Simulation summary

1. Ni2PdSi in Cmcm: r2SCAN meta-GGA bare conduction-electron plasma energy E_p 4.80 eV, lowest unscreened intraband plasma energy over electric-field directions 4.44 eV, energy of the lowest plasmon mode 18.79 eV, plasmonic quality factor −ε_1/ε_2 at 633 nm 0.27, solar-weighted absorptance of an optically thick sample 39 %, luminous transmittance T_lum for a 10 nm thin film 29 %